Computed values

[DFT (r2SCAN)] TiSe (space group #187), substitutional I on the Se site (I_Se), 1 in 18: ΔE_sub = 2.57 eV
[DFT (PBEsol)] LaFeAl2O6 (space group R3), neutral Al vacancy (site 1 of 2), 40-atom cell, from the pure elements (remark: not the ground state): E_form = 7.76 eV
[DFT-LDA] YCoSn (space group #62), (100) slab, 14.4 Å film: calculated VBM–CBM gap = 0.00 eV
[DFT (r2SCAN)] ordered Al0.5Ga0.5N (space group #156), neutral Al-site vacancy (V_Al) (site 1 of 2), 32-atom cell (remark: doubtful: two programs disagree under PBEsol): total spin moment per cell = 3.001 Bohr magnetons
[DFT (r2SCAN)] FeSi2 (space group P4/mmm): density of states within about 0.4 eV of the Fermi energy = 0.376 states/eV per atom
[BEEF-vdW] Co2Cu4AgAl (space group Pmm2) (remark: doubtful: it includes the strain energy of another functional's geometry): heat of formation = 0.08 eV atom⁻¹
[DFT (r2SCAN)] ZrPtSi2 (space group #63), (001) slab, 3.9 Å film: WF = 4.44 eV
[MACE-MPA-0 (machine-learned potential)] Ti5MnRh4 (space group #123), (101) slab, 11.6 Å film: surface energy per unit area = 2.34 J/m²